First-principles data

With GGA-PBEsol, we obtain for Al₂GaInO₆ (space group Cm) an average nearest-neighbor distance around Al (CN = 4) of 1.860 Å.

With PBE+D3(BJ), we obtain for In4Al4S3Se5 (space group Pm) an average nearest-neighbor distance around Al (CN = 4) of 2.480 Å.